Calculated properties

near-interfacial V_O in an amorphous Al2O3/InGaZn4O7 bilayer, both layers amorphous, distance to interface 2 = 3.9 Å, in a-Al2O3, Al coordination number 4 by DFT-r2SCAN (remark: one site in one model; shallow levels aren't counted; a nearby site is lower; a lower state of another sort isn't counted; a lower structure may be missing) → thermodynamically stable charge state for all Fermi levels in the gap of amorphous InGaZn4O7 2 e